Simulation summary

[MACE-MPA-0 (machine-learned potential)] SrAlB2O6 (R-3): E_form = -2.75 eV/atom
[DFT-r2SCAN] Co₇Ag (Fm3̄m): E_form = 0.21 eV/atom
[DFT-r2SCAN] BeZnSe₂ (P4̄m2): structural energy difference relative to the Pmn21 form = 6.40 meV/atom
[TM] SrMg6Ga2 (P4/mmm) (remark: doubtful: the cell isn't fully relaxed): cell volume per atom = 22.9 Å³/atom